First-principles data

## orthorhombic Ni2GeSi [Pmc21]
SevenNet-0 (machine-learned potential) results
bulk modulus: 148 GPa